Calculated properties

| crystal | case | functional | remark | result |
|---|---|---|---|---|
| amorphous InGaZnO$_{4}$ with a low mass density of 4.75 g cm⁻³ | O atom (neighbours Ga at 1.82 Å (which has 4 O), In at 2.10 Å (4 O), In at 2.23 Å (5 O); 3.16 Å from the defect) at an O vacancy (charge +2; the missing O was bonded to 1 In and 2 Zn; nearest metals In at 2.3 Å, Zn at 2.5 Å, Zn at 2.8 Å, Ga at 3.2 Å and Ga at 3.4 Å), 1 eV smearing, energy calibration from the experimental ZnO peak position | r2SCAN with half a core hole | such values missed their lab check; a learned potential made the glass | onset of the O K-edge absorption (where the cross-section reaches 0.25 Mb) 530.53 eV; centroid of the O K-edge absorption (over 528 to 548 eV) 538.45 eV; peak energy of the O K-edge absorption (1st of 3 peaks) 534.2 eV; peak energy of the O K-edge absorption (2nd of 3 peaks) 538.4 eV; peak energy of the O K-edge absorption (3rd of 3 peaks) 544.0 eV |
| amorphous In-Zn oxide (In:Zn = 1:1) | O atom (neighbours Zn at 1.97 Å (which has 3 O), In at 2.12 Å (5 O), In at 2.23 Å (5 O), In at 2.27 Å (6 O); 2.7 Å from the defect) at an O vacancy (charge +2; the missing O was bonded to 2 In and 2 Zn; nearest metals Zn at 2.3 Å, In at 2.5 Å, In at 2.7 Å, Zn at 3.1 Å and Zn at 3.2 Å), 1 eV broadening, energy scale calibrated to ZnO's measured peak | r2SCAN with a full core hole | such values missed their lab check; a learned potential made the glass | onset of the O K-edge absorption (where the cross-section reaches 0.25 Mb) 531.55 eV; centroid of the O K-edge absorption (over 528 to 548 eV) 538.24 eV; peak energy of the O K-edge absorption (1st of 2 peaks) 533.3 eV; peak energy of the O K-edge absorption (2nd of 2 peaks) 538.4 eV |
| amorphous indium gallium zinc oxide with an atomic ratio of In:Ga:Zn = 3:1:1 | O atom (neighbours Ga at 1.89 Å (which has 4 O), Zn at 1.91 Å (5 O), In at 2.11 Å (5 O), In at 2.29 Å (5 O)), defect-free, melt-quenched sample 4, broadened by 1 eV, energy scale aligned to the experimental peak of ZnO | LAK with a full core hole on r2SCAN geometries | such values missed their lab check; a learned potential made the glass | onset of the O K-edge absorption (where the cross-section reaches 0.25 Mb) 532.60 eV; centroid of the O K-edge absorption (over 528 to 548 eV) 538.45 eV; peak energy of the O K-edge absorption (the only peak) 536.6 eV |
| amorphous In-Ga-Zn oxide (In:Ga:Zn = 2:1:1) | O atom (neighbours Ga at 1.89 Å (which has 4 O), In at 2.07 Å (4 O), In at 2.30 Å (6 O); 2.07 Å from the defect) at an O vacancy (charge +2; the missing O was bonded to 4 In; nearest metals In at 2.1 Å, In at 2.2 Å, In at 2.6 Å, In at 2.9 Å and In at 3.5 Å), 1 eV broadening, energy scale calibrated to ZnO's measured peak | r2SCAN with a full core hole | such values missed their lab check; a learned potential made the glass | onset of the O K-edge absorption (where the cross-section reaches 0.25 Mb) 531.31 eV; centroid of the O K-edge absorption (over 528 to 548 eV) 537.96 eV; peak energy of the O K-edge absorption (1st of 3 peaks) 533.4 eV; peak energy of the O K-edge absorption (2nd of 3 peaks) 536.9 eV; peak energy of the O K-edge absorption (3rd of 3 peaks) 538.5 eV |
| amorphous In-Ga-Zn oxide (In:Ga:Zn = 1:3:6) | O atom (neighbours Zn at 1.91 Å (which has 4 O), Zn at 1.96 Å (4 O), Zn at 1.97 Å (4 O), Zn at 2.09 Å (5 O)), defect-free, quenched sample 4, 1 eV broadening, energy scale calibrated to ZnO's measured peak | r2SCAN with a full core hole | such values missed their lab check; a learned potential made the glass | onset of the O K-edge absorption (where the cross-section reaches 0.25 Mb) 532.19 eV; centroid of the O K-edge absorption (over 528 to 548 eV) 538.48 eV; peak energy of the O K-edge absorption (1st of 2 peaks) 536.2 eV; peak energy of the O K-edge absorption (2nd of 2 peaks) 541.5 eV |
| indium zinc oxide (amorphous, 1 In per 3 Zn) | O atom (neighbours Zn at 1.89 Å (which has 4 O), Zn at 2.02 Å (4 O), In at 2.10 Å (6 O), Zn at 2.14 Å (4 O)), defect-free, melt-quenched sample 1, broadened by 1 eV, energy scale aligned to the experimental peak of ZnO | LAK with a full core hole on r2SCAN geometries | such values missed their lab check; a learned potential made the glass | onset of the O K-edge absorption (where the cross-section reaches 0.25 Mb) 532.08 eV; centroid of the O K-edge absorption (over 528 to 548 eV) 538.51 eV; peak energy of the O K-edge absorption (1st of 3 peaks) 533.9 eV; peak energy of the O K-edge absorption (2nd of 3 peaks) 537.8 eV; peak energy of the O K-edge absorption (3rd of 3 peaks) 546.5 eV |
| amorphous indium gallium zinc oxide with an atomic ratio of In:Ga:Zn = 5:1:6 | O atom (of a hydroxyl; neighbours Zn at 2.10 Å (which has 4 O), In at 2.28 Å (5 O), In at 2.36 Å (6 O); H at 0.998 Å; 1.0 Å from the defect) at interstitial H (charge +1; as a hydroxyl; nearest metals Zn at 2.5 Å, In at 2.6 Å, In at 2.7 Å, In at 3.1 Å and Ga at 3.2 Å), 1 eV smearing, energy calibration from the experimental ZnO peak position | r2SCAN with a full core hole | such values missed their lab check; a learned potential made the glass | onset of the O K-edge absorption (where the cross-section reaches 0.25 Mb) 532.78 eV; centroid of the O K-edge absorption (over 528 to 548 eV) 539.36 eV; peak energy of the O K-edge absorption (1st of 2 peaks) 534.4 eV; peak energy of the O K-edge absorption (2nd of 2 peaks) 538.5 eV |
| amorphous indium gallium zinc oxide with an atomic ratio of In:Ga:Zn = 1:2:1 | O atom (neighbours Ga at 1.77 Å (which has 4 O), Zn at 2.01 Å (5 O), In at 2.06 Å (6 O)), defect-free, melt-quenched sample 4, broadened by 1 eV, energy scale aligned to the experimental peak of ZnO | LAK with a full core hole on r2SCAN geometries | such values missed their lab check; a learned potential made the glass | onset of the O K-edge absorption (where the cross-section reaches 0.25 Mb) 531.94 eV; centroid of the O K-edge absorption (over 528 to 548 eV) 538.53 eV; peak energy of the O K-edge absorption (1st of 3 peaks) 535.1 eV; peak energy of the O K-edge absorption (2nd of 3 peaks) 539.2 eV; peak energy of the O K-edge absorption (3rd of 3 peaks) 542.4 eV |
| amorphous indium gallium zinc oxide with an atomic ratio of In:Ga:Zn = 1:1:4 | O atom (neighbours Zn at 1.95 Å (which has 4 O), In at 2.04 Å (5 O), In at 2.10 Å (6 O)), defect-free, melt-quenched sample 2, broadened by 1 eV, energy scale aligned to the experimental peak of ZnO | LAK with a full core hole on r2SCAN geometries | such values missed their lab check; a learned potential made the glass | onset of the O K-edge absorption (where the cross-section reaches 0.25 Mb) 531.11 eV; centroid of the O K-edge absorption (over 528 to 548 eV) 538.64 eV; peak energy of the O K-edge absorption (1st of 3 peaks) 532.7 eV; peak energy of the O K-edge absorption (2nd of 3 peaks) 538.1 eV; peak energy of the O K-edge absorption (3rd of 3 peaks) 541.5 eV |
| amorphous In-Ga oxide (In:Ga = 3:1) | O atom (neighbours In at 2.15 Å (which has 5 O), In at 2.16 Å (5 O), In at 2.30 Å (6 O), In at 2.33 Å (6 O); 1.95 Å from the defect) at an O vacancy (charge +2; the missing O was bonded to 4 In; nearest metals In at 2.0 Å, In at 2.2 Å, In at 2.3 Å, In at 3.0 Å and Ga at 3.2 Å), 1 eV broadening, energy scale calibrated to ZnO's measured peak | r2SCAN with half a core hole | such values missed their lab check; a learned potential made the glass | onset of the O K-edge absorption (where the cross-section reaches 0.25 Mb) 530.89 eV; centroid of the O K-edge absorption (over 528 to 548 eV) 538.26 eV; peak energy of the O K-edge absorption (1st of 3 peaks) 532.7 eV; peak energy of the O K-edge absorption (2nd of 3 peaks) 539.4 eV; peak energy of the O K-edge absorption (3rd of 3 peaks) 546.4 eV |
| non-crystalline In$_{2}$O$_{3}$ | O atom (neighbours In at 2.05 Å (which has 4 O), In at 2.07 Å (5 O), In at 2.08 Å (5 O)), defect-free, melt-quenched sample 2, broadened by 1 eV, energy scale aligned to the experimental peak of ZnO | LAK with a full core hole on r2SCAN geometries | such values missed their lab check; a learned potential made the glass | onset of the O K-edge absorption (where the cross-section reaches 0.25 Mb) 531.39 eV; centroid of the O K-edge absorption (over 528 to 548 eV) 538.26 eV; peak energy of the O K-edge absorption (1st of 3 peaks) 534.0 eV; peak energy of the O K-edge absorption (2nd of 3 peaks) 537.4 eV; peak energy of the O K-edge absorption (3rd of 3 peaks) 539.4 eV |
| amorphous indium gallium zinc oxide with an atomic ratio of In:Ga:Zn = 10:1:1 | O atom (of a hydroxyl; neighbours Zn at 2.12 Å (which has 4 O), In at 2.19 Å (5 O), In at 2.20 Å (6 O); H at 0.982 Å; 0.98 Å from the defect) at interstitial H (charge +1; as a hydroxyl; nearest metals In at 2.5 Å, In at 2.6 Å, Zn at 2.8 Å, In at 3.1 Å and Ga at 3.3 Å), 1 eV smearing, energy calibration from the experimental ZnO peak position | r2SCAN with a full core hole | such values missed their lab check; a learned potential made the glass | onset of the O K-edge absorption (where the cross-section reaches 0.25 Mb) 533.74 eV; centroid of the O K-edge absorption (over 528 to 548 eV) 539.06 eV; peak energy of the O K-edge absorption (1st of 3 peaks) 535.5 eV; peak energy of the O K-edge absorption (2nd of 3 peaks) 537.4 eV; peak energy of the O K-edge absorption (3rd of 3 peaks) 540.4 eV |
| amorphous In-Ga-Zn oxide (In:Ga:Zn = 1:1:2) | O atom (neighbours Ga at 1.80 Å (which has 4 O), Zn at 1.96 Å (4 O), Zn at 1.96 Å (4 O)), defect-free, quenched sample 2, 1 eV broadening, energy scale calibrated to ZnO's measured peak | LAK with a full core hole on r2SCAN geometries | such values missed their lab check; a learned potential made the glass | onset of the O K-edge absorption (where the cross-section reaches 0.25 Mb) 532.03 eV; centroid of the O K-edge absorption (over 528 to 548 eV) 538.43 eV; peak energy of the O K-edge absorption (1st of 4 peaks) 535.4 eV; peak energy of the O K-edge absorption (2nd of 4 peaks) 537.1 eV; peak energy of the O K-edge absorption (3rd of 4 peaks) 541.2 eV; peak energy of the O K-edge absorption (4th of 4 peaks) 543.1 eV |
| amorphous indium gallium zinc oxide with an atomic ratio of In:Ga:Zn = 5:1:3 | O atom (neighbours Ga at 1.97 Å (which has 6 O), In at 2.10 Å (6 O), In at 2.11 Å (6 O), In at 2.40 Å (5 O)), defect-free, melt-quenched sample 4, broadened by 1 eV, energy scale aligned to the experimental peak of ZnO | LAK with a full core hole on r2SCAN geometries | such values missed their lab check; a learned potential made the glass | onset of the O K-edge absorption (where the cross-section reaches 0.25 Mb) 531.92 eV; centroid of the O K-edge absorption (over 528 to 548 eV) 538.59 eV; peak energy of the O K-edge absorption (1st of 2 peaks) 534.2 eV; peak energy of the O K-edge absorption (2nd of 2 peaks) 538.8 eV |
| amorphous In-Ga-Zn oxide (In:Ga:Zn = 2:1:2) | O atom (neighbours Ga at 1.87 Å (which has 4 O), Zn at 1.94 Å (4 O), Zn at 2.06 Å (4 O), Zn at 2.09 Å (4 O)), defect-free, quenched sample 4, rearranged to a lower form, 1 eV broadening, energy scale calibrated to ZnO's measured peak | r2SCAN with half a core hole | such values missed their lab check; a learned potential made the glass | onset of the O K-edge absorption (where the cross-section reaches 0.25 Mb) 532.71 eV; centroid of the O K-edge absorption (over 528 to 548 eV) 538.86 eV; peak energy of the O K-edge absorption (1st of 2 peaks) 536.8 eV; peak energy of the O K-edge absorption (2nd of 2 peaks) 542.2 eV |
| amorphous indium gallium zinc oxide with an atomic ratio of In:Ga:Zn = 4:1:1 | O atom (neighbours In at 2.09 Å (which has 5 O), In at 2.18 Å (5 O), In at 2.27 Å (5 O), In at 2.41 Å (5 O); 2.61 Å from the defect) at an O vacancy (charge 0; the missing O was bonded to 2 In and 1 Ga; nearest metals In at 1.6 Å, In at 1.8 Å, Ga at 2.8 Å, In at 3.2 Å and In at 3.9 Å), 1 eV smearing, energy calibration from the experimental ZnO peak position | r2SCAN with half a core hole | such values missed their lab check; a learned potential made the glass; includes a lasting rearrangement of the glass | onset of the O K-edge absorption (where the cross-section reaches 0.25 Mb) 531.28 eV; centroid of the O K-edge absorption (over 528 to 548 eV) 538.13 eV; peak energy of the O K-edge absorption (1st of 3 peaks) 533.3 eV; peak energy of the O K-edge absorption (2nd of 3 peaks) 535.4 eV; peak energy of the O K-edge absorption (3rd of 3 peaks) 545.0 eV |